Calculated properties

According to r2SCAN+rVV10, from the optical spectrum, TaNb5Te4 in P4/mmm (wavelength: 633, thickness: 10) has an intraband plasma frequency of 4.12 eV.